GGA-PBEsol run on Sb1 Zr1 (space group Cmcm), (010) surface, 15.6 Å thick film finished: electron work function = 4.52 eV
HISS run on orthorhombic gadolinium orthochromite (remark: not the ground state) finished: max. atomic spin moment m_s = 6.928 μ_B
LDA (VWN) run on Cu1 Ni3 Pt12 (space group P4/mmm) finished: electronic density of states near the Fermi level (within about 0.4 eV) = 1.378 states/eV per atom, spin polarisation of the electronic states near the Fermi level = -17.21 %, max. atomic spin moment m_s = 0.565 μ_B
HSE run on Co1 Ga4 Sc5 (space group P4/mmm), (110) surface, 4.5 Å thick film (remark: doubtful: it includes the strain energy of another functional's geometry) finished: γ_surf = 1.40 J m⁻²
GGA-PBEsol run on Ag5 In3 (space group Cmmm), Cd(In) (next to 8 Ag and 4 In), 1 of 12 replaced finished: electronic density of states near the Fermi level (within about 0.4 eV) = 0.298 states/eV per atom
SevenNet-l3i5 (machine-learned potential) run on Ni2GeSi (space group P21/m), (001) surface, 11.3 Å film finished: γ_surf = 0.99 J m⁻²
HSE06+D3(BJ) run on In3 S1 Se2 (space group C2/m) finished: calculated widest DOS gap near the Fermi level E_F = 1.836 eV, calculated E_gap (HOMO-LUMO) = 1.836 eV
r2SCAN+D3(BJ) run on Ga4 In3 P7 (space group R3m), Ga(P)⁰ (site 7 of 7), pure-element reservoirs, 42-atom supercell (remark: doubtful: it includes the strain energy of another functional's geometry) finished: formation enthalpy = 2.46 eV